DFT results

| Formula | Symmetry | System | Theory | Remark | Energy difference ΔE with respect to the R-3 arrangement having 25% dissimilar-atom pairs [meV per atom] |
|---|---|---|---|---|---|
| MgTiO3 (magnesium titanium oxide) | R-3, No. 148 | R-3 ordered phase, 62% dissimilar pairs | HSE06 | - | 87.68 |
| MgGeO3 | R-3, No. 148 | R-3 ordered phase, 62% dissimilar pairs | r2SCAN | - | 169.3 |
| ZnTiO3 (zinc titanium oxide) | R32, No. 155 | - | rigid-ion Morse (force field) | - | -2.380 |
| NiGeO3 | R32, No. 155 | R32 ordered phase, 75% dissimilar pairs | rigid-ion Morse (force field) | - | 28.58 |
| Zr3PO | R3c, No. 161 | R3 ordered phase, 100% dissimilar pairs | SevenNet-l3i5 (machine-learned potential) | doubtful: it relaxed to a cell whose proportions differ from the given one's by over 8% | -8.764 |
| CdSnO3 (cadmium tin oxide) | R32, No. 155 | R3 ordered phase, 75% dissimilar pairs | HISS | doubtful: it includes the strain energy of another functional's geometry | 48.33 |